crystal  case  theory  remark  result
slab model of the monoclinic Hf$_{0.5}$Zr$_{0.5}$O$_2$ (100) surface (P21/c, free-standing, 6 cation layers)  Hf and Zr in alternate planes, with 1 × (O added as a peroxide) on each face per 27 Å² cell  r²SCAN+rVV10  not checked against measurements  average bond length of 2-fold coordinated O at the surface with the higher vacuum level 1.95 Å; average Bader charge of 2-fold cation-coordinated oxygen at the higher-vacuum-level surface -1.18 e; average bond length of 4-fold coordinated O at the surface with the higher vacuum level 2.22 Å; average Bader charge of 4-fold cation-coordinated oxygen at the higher-vacuum-level surface -1.37 e; mean bond length of peroxide O bound to 1 cation (at the face with the higher vacuum level) 1.98 Å; mean Bader charge of peroxide O bound to 1 cation (at the face with the higher vacuum level) -0.55 e
Si$_3$Ge in the P-4m2 structure with 1.56% substitution of Ge by P (dopant density 1.9×10²⁰ cm⁻³)  ordered alloy, periodic array of neutral dopants, at the undoped r2SCAN lattice, no spin-orbit coupling  r2SCAN  not checked against measurements; the sampled k-points may miss some valleys  Fermi level relative to the conduction band minimum 0.227 eV
amorphous InGaZnO4 of low density (4.75 g/cm³)  O atom (bonded to 1 In and 2 Ga; 3.52 Å from the defect) at interstitial H (charge -1; as H on metal; nearest metals Ga at 1.5 Å and In at 3.3 Å)  HSE06 on r²SCAN geometries  such values missed their lab check; a learned potential made the glass; usually not the lowest form at this charge  ¹⁷O QCC (C_Q) 5.59 MHz
isolated Os⁰–Au⁰ atom pair  lowest electronic state found, spin-unrestricted  scalar-relativistic CCSD(T)  less sure, as one determinant describes the pair poorly; unlike r2SCAN's  difference between the numbers of majority- and minority-spin electrons at 2 Å 3